initially clean Ru(0001) with 7.9 Cl atoms added per nm², recoil ejection of RuCl from the surface, kick along the outward normal to the group fragment of 1 Ru and 1 Cl as a whole with ligands that it shared with its neighbours, which has 9 Ru-Ru, 2 Ru-Cl and 2 Cl-Ru bonds to the surface and whose Ru lies 2.09 Å below the highest atom, 0.76 nm² cell at 0 K by r2SCAN meta-GGA -> mean partial charge from Bader analysis on the chlorine attached to it before momentum transfer -0.43 e, mean partial charge from Bader analysis on the ruthenium attached to it before momentum transfer 0.15 e
hexagonal boron nitride (BN) (No. 194), layered hexagonal form, shear on (0001) in [1-100], remaining stress components zero by optB88-vdW -> shear component of the Cauchy stress at an imposed shear strain of 1.4% 0.07 GPa, shear component of the Cauchy stress at an imposed shear strain of 3.5% 0.18 GPa, shear component of the Cauchy stress at an imposed shear strain of 5.2% 0.25 GPa, shear component of the Cauchy stress at an imposed shear strain of 6.1% 0.27 GPa, shear component of the Cauchy stress at an imposed shear strain of 7% 0.30 GPa, shear component of the Cauchy stress at an imposed shear strain of 8.8% 0.32 GPa
SiH2Cl2(ads) → SiH2Cl(ads) + Cl(ads) on iPr-amd-precovered (1.3 nm⁻²) Co/Si-terminated CoSi(100), 1.56 nm² cell, iPr-amd: N,N'-diisopropylacetamidinate by RPBE//rev-vdW-DF2 (remark: not checked against measurements; it may split as it lands) -> ΔEr (each adsorbed species calculated separately) -0.44 eV
CoCp(CO)2 adsorbed on bare In0.5Ga0.5As(110), not dissociated, surface concentration 0.69E14 cm-2 by rev-vdW-DF2//r2SCAN+rVV10 (remark: the same calculation in r2SCAN+rVV10 missed its lab check; the alloy is an ordered stand-in) -> binding energy to the surface (negative if bound) -0.72 eV
Hf_Al near the a-HfO2/a-Al2O3 interface, 0.4 Å deep in the a-Al2O3 layer measured from interface 1, bonded to 5 O by TASK (remark: one site in one model; not converged with the cell's size; the same calculation in HSE06 missed its lab check) -> U_eff (q = 0) 0.23 eV
MgO (Fm-3m), B on Mg's site next to N on O's site, charge 0, Cs symmetry, local vibrational mode: the highest of 4, shared by the defect's B and N by r2SCAN meta-GGA (remark: its lab check passed, but had no case like this) -> ν_harm(¹⁵N) − ν_harm(¹⁴N) for isotopic substitution of the defect N -13.7 cm-1, harmonic vibrational frequency shift on substituting ¹⁰B for the defect's ¹¹B 38.0 cm-1
shorted Hf0.5Zr0.5O2-based FeCAP (Pca21 phase, (001) orientation) with CoSi2(001) electrodes terminated by silicon, 8 cation planes thick, ordered alloy, fluorite-type CoSi2 strained to fit the film, abrupt single-domain model, polarization counted from cubic fluorite, with 1/2 O added and 1/2 H added for each outermost cation at its top interface, polarized toward the top interface, planes counted from the interface that the polarization points away from by r2SCAN+rVV10 (remark: not checked against measurements; the electrode is strained by up to 5.1%; an electrode reconstructed) -> out-of-plane polar cation–anion displacement in cation layer 2 0.24 Å, out-of-plane polar cation–anion displacement in cation layer 3 0.25 Å, out-of-plane polar cation–anion displacement in cation layer 4 0.25 Å, out-of-plane polar cation–anion displacement in cation layer 5 0.25 Å, out-of-plane polar cation–anion displacement in cation layer 6 0.24 Å, out-of-plane polar cation–anion displacement in cation layer 7 0.25 Å
cubic silver (Ag) (No. 225), substitutional Os on the Ag site at the (111) intrinsic stacking fault by r2SCAN meta-GGA (remark: this method missed its lab check) -> Δγ per 1% of sites (dilute random solution estimate) 3.8 mJ/m²